DFT results

Crystal; Space group; Functional; Formation enthalpy [eV atom⁻¹]
YSc4GaN6; P3m1; DFT-HSE06; -1.67
W8Re; I4/mmm, no. 139; DFT-HSE06; 0.01
Mn4CoAl5; P4/mmm, no. 123; DFT-r2SCAN; -0.37
Cs4CdBi2Cl12; R-3m, no. 166; DFT-r2SCAN; -1.73